Zn3BeSe4 (I-42m) | DFT (r2SCAN) | highest polar LO phonon frequency 487 cm⁻¹
C2H5KN3O3PS2 (P-1), hole transport | r²SCAN with spin–orbit coupling (remark: The holes are so heavy that they may hop rather than move in bands, which the calculation assumes) | thermopower S with 1e+18 carriers/cm³ at 900 K 768 uV/K | thermopower S with 1e+19 carriers/cm³ at 900 K 570 uV/K | thermopower S with 1e+20 carriers/cm³ at 900 K 371 uV/K | thermopower S with 1e+21 carriers/cm³ at 900 K 167 uV/K